Computed values

Formula  Space group  Case  Functional  Result
Bi2CoNiO6  P4mm  -2% uniaxial strain along [001]  LDA  density of states within about 0.2 eV of the Fermi level 0.694 states/eV per atom; largest spin moment on one atom 0.000 μB
Cd4S2SeTe  Pmm2  at 4.5 GPa  rev-vdW-DF2  density of states within about 0.2 eV of the Fermi level 0.172 states/eV per atom
Al2C3Hf5  R-3m  external pressure of 4 GPa  PBE  density of states within about 0.2 eV of the Fermi level 0.272 states/eV per atom
CMo2N2Ta  Cm  -0.8% (100) biaxial strain  PBEsol  density of states within about 0.2 eV of the Fermi level 0.291 states/eV per atom; energy relative to the unstrained cell 3.320 meV/atom; mean in-plane stress, positive in tension -6.299 GPa